DFT results

According to r²SCAN, Ni0.575Nb0.425 glass (remark: a learned potential made the glass; this method failed its lab check) has a total thermal conductivity (100 K) of 2.25 W/(m K), a total thermal conductivity (150 K) of 3.19 W/(m K), a total thermal conductivity (200 K) of 4.06 W/(m K), a total thermal conductivity (250 K) of 4.91 W/(m K), a total thermal conductivity (400 K) of 7.47 W/(m K) and a total thermal conductivity (500 K) of 9.19 W/(m K).
At the r²SCAN level, Ni0.5B0.35W0.15 glass (remark: a learned potential made the glass; this method failed its lab check) shows a total thermal conductivity (100 K) of 1.88 W/(m K), a total thermal conductivity (150 K) of 2.69 W/(m K), a total thermal conductivity (200 K) of 3.45 W/(m K), a total thermal conductivity (250 K) of 4.19 W/(m K), a total thermal conductivity (400 K) of 6.36 W/(m K) and a total thermal conductivity (500 K) of 7.82 W/(m K).
According to r²SCAN, Ni0.66Si0.34 glass (remark: a learned potential made the glass; this method failed its lab check) has a total thermal conductivity (600 K) of 10.8 W/(m K).
According to r²SCAN, La0.44Ca0.3Ti0.26 glass (remark: a learned potential made the glass; the alloy has partly unmixed; this method failed its lab check) has a total thermal conductivity (600 K) of 8.07 W/(m K).
According to r²SCAN, amorphous Zr62Nb22P10Si6 (remark: a learned potential made the glass; this method failed its lab check) has a total thermal conductivity (600 K) of 9.71 W/(m K).